Calculations on Mg22SnTe24 (P1) with HSE06 yield a calculated bandgap energy of 1.0 eV.